1. germanium (100) surface, initially bare with p(2×2) buckled dimers, with 4.7 × 10¹⁴ Cl atoms/cm² adsorbed, reaction 1/2 Cl2(g) → Cl(surface), 1.28 nm² cell: rev-vdW-DF2//r2SCAN+rVV10 (remark: r2SCAN+rVV10 missed its lab check on metals) mean ΔE_rxn from zero up to this coverage -1.98 eV, average reaction energy from 3.1 per nm² to this coverage -1.94 eV
2. wurtzite ZnO with Cd on 25% of the cation sites, (0001) film at +2% biaxial strain, one quasi-random Zn36Cd12O48 cell: r2SCAN (remark: the same calculation in r2SCAN+rVV10 missed its lab check) basal-plane high-frequency permittivity ε∞,11, 3 ∥ c 4.97, εzz^∞ (z ∥ c) 4.89
3. extra H atom at the dangling bond of a Si atom bound to three C atoms in the vicinity of the SiO2/4H-SiC(11-20) interface, 0.8 Å into the 4H-SiC from interface 1: HISS (remark: one site in one model; shallow levels aren't counted; a lower structure may be missing) most stable defect charge state at the valence-band edge of 4H-SiC 1 e, thermodynamically stable charge state with the Fermi level at the 4H-SiC CBM 0.00 e
4. Os (space group P63/mmc), free-standing 2.12 nm diameter [2-1-10] nanowire, 69 atoms per repeat: r2SCAN (remark: this method missed its lab check on elements' work functions) work function 5.15 eV